First-principles data

According to r²SCAN+D3(BJ)-ATM+SOC, a 2D sheet of monoclinic TaMoSe<sub>4</sub> in Pm, monoclinic (3 ML) has a density of states within about 0.2 eV of the Fermi level of 0.486 states/eV per atom.

At the PBEsol level, the (11-20) facet of hcp Au (5.7 Å thin film) (remark: doubtful) shows a density of states within about 0.2 eV of the Fermi level of 0.472 states/eV per atom.

According to mTASK, a 2D sheet of monoclinic InSbSe in Cm, monoclinic (2 ML) (remark: doubtful: the run may have ended in a false, metastable or unconverged electronic or spin state) has an electron affinity of 2.9 eV.

According to vdW-DF-cx, phosphorus substituting for germanium in stannite Cu<sub>2</sub>ZnGeTe<sub>4</sub> (on 1 of 4 sublattice sites) (remark: doubtful: it includes the strain energy of another functional's geometry) has a substitution energy of 1.1 eV.